## Hf3Te2 [I4/mmm], (001) biaxial strain, ε = +1.5%
HSE06+D3(BJ) results
mean density of states in a window of roughly ±0.2 eV centred on EF: 0.351 states/eV per atom
strain-induced change in total energy: 8.376 meV/atom
average in-plane stress (tensile positive): 3.792 GPa

## Mg3BN3 [P63/mmc], +1.5% uniaxial strain along [1-100]
r2SCAN results
mean transverse normal strain: -0.448 %